First-principles data

## Ga2 La1 Pt1 [Cmmm], (010) biaxial strain, ε = -1.5%
DFT-PBEsol results
volume: 20.3 Å³ per atom

## Mg3Hg2STe4 [R3m], +1% uniaxial strain along [1-100]
SOGGA11-X results
calculated smallest direct gap: 2.892 eV

## Ge3 Mn2 Pt1 Sc3 [Amm2], in the ferromagnetic phase
DFT-PBEsol results
volume: 16.0 Å³ per atom

## Cd1 Mg1 S1 Se1 [R3m], under uniaxial strain of +1.5% in the [0001] direction, other dimensions fixed
MACE-MPA-0 (machine-learned potential) results
energy relative to the unstrained cell: 1.460 meV/atom
uniaxial stress, positive in tension: 1.159 GPa

## Ba1 Fe1 O6 Sc1 Sr1 [F-43m]
BLYP results
remark: not the ground state
net magnetic moment: 0.30 μB per atom

## Ge2 O8 Si1 Sn1 [Pmmm]
MACE-MPA-0+D3(BJ) (machine-learned potential) results
lowest optical phonon at the zone centre (negative if imaginary): 112.1 cm⁻¹

## C4 F6 [R-3m], pressure: 3 GPa
rVV10 results
remark: doubtful
hole mass (harmonic mean over directions): 5.486 m_e

## Cu1 Ni1 Ti4 [P4/mmm]
PBEsol+DMFT results
largest lasting moment of a d shell in the paramagnet: 0.110 μB
largest instantaneous moment of a d shell: 1.674 μB
mass enhancement of the quasiparticles: 1.221

## ZrPd5Zn [P4/mmm]
DFT-PBEsol results
volume: 15.8 Å³ per atom

## pyrochlore In2Si2O7
RS-DDH results
calculated band gap: 4.39 eV

## Hf1 S1 Se2 Ta1 Te1 [Pm]
rVV10 results
density of states within about 0.4 eV of the Fermi level: 0.474 states/eV per atom

## Hf2OF5 [Immm]
DFT (r2SCAN) results
density: 5.740 g/cm³
mean distance to the nearest neighbour: 2.015 Å
lattice constant a: 5.342 Å
lattice constant b: 6.273 Å
lattice constant c: 8.079 Å
mean distance from the Hf site to its 6 nearest neighbours: 2.048 Å

## Al3 Au2 Ga1 V2 [Fmmm]
PET-MAD-S 1.6 (machine-learned potential) results
shear modulus (Hill average): 70.94 GPa
Young's modulus (Hill average): 183.2 GPa
Poisson's ratio (Hill average): 0.291
longitudinal speed of sound in a polycrystal: 5.154 km/s
transverse speed of sound in a polycrystal: 2.797 km/s
elastic Debye temperature: 378.4 K

## LaLuSe3 [Pnma]
MACE-MPA-0+D3(BJ) (machine-learned potential) results
bulk modulus: 61 GPa

## Ba3ScBi2O9 [P-3m1]
AM05 results
remark: doubtful: it includes the strain energy of another functional's geometry
formation energy: -2.22 eV per atom

## Cd1 Hg1 S1 Te1 [R3m], (0001) biaxial strain, ε = +1%
Stillinger-Weber (force field) results
lowest optical phonon at the zone centre (negative if imaginary): 55.59 cm⁻¹

## C2H3AuClN [P21/m]
r2SCAN+D3(BJ) results
remark: without LO-TO splitting
highest zone-center phonon frequency: 3117 cm⁻¹

## GaAl4As4Sb [Imm2], -0.75% biaxial strain in the (001) plane
hybrid DFT (HSE06) results
lattice constant a: 4.053 Å
lattice constant b: 4.054 Å
lattice constant c: 29.00 Å
density: 4.175 g/cm³
mean distance to the nearest neighbour: 2.479 Å
shortest distance from As to its first shell of neighbours: 2.463 Å

## Fe3 Hf1 Ni1 Pt1 [Pmm2], pressure: 2.5 GPa
GAM results
net magnetic moment: 1.42 μB per atom

## C16H4F6P2O2 [P-1]
rVV10 results
calculated smallest direct gap: 1.450 eV

## Sr4Au3Sb [I4/mmm], +2% biaxial strain in the (001) plane, other dimensions held
DFT-PBEsol results
density of states within about 0.2 eV of the Fermi level: 0.561 states/eV per atom
energy relative to the unstrained cell: 6.836 meV/atom
mean in-plane stress, positive in tension: 1.849 GPa

## ScHfNi4Al2 [P-6m2]
hybrid DFT (HSE06) results
volume: 14.3 Å³ per atom

## Bi2 Ca4 O1 [I4/mmm], (100) biaxial strain, ε = +3%
AM05 results
mean electron effective mass: 0.20 electron masses

## Au5 Bi2 Ga2 Pd1 [P3m1]
DFT-PBEsol results
remark: doubtful
volume: 20.9 Å³ per atom